Simulation summary

pristine TiN(100), one impact of a neutral 25 eV H atom, incident along the normal, aimed at a point 0.1 Å from the highest Ti atom, on a line that passes 0.10 Å from Ti 0.2 Å below the top and 0.10 Å from N 2.2 Å below the top, slab at 0 K by r2SCAN molecular dynamics (remark: the pseudopotentials make the closest collision's repulsion too high; one trajectory, not a mean; leaves out the loss to the electrons, which may be larger) -> kinetic energy of the atoms remaining in or on the target in the last MD frame (73 fs) 0.66 eV, change in potential energy ΔU at the end of the trajectory, t = 73 fs 0.85 eV, accumulated damping loss E_damp to the surrounding solid at the last time step (t = 73 fs) 0.02 eV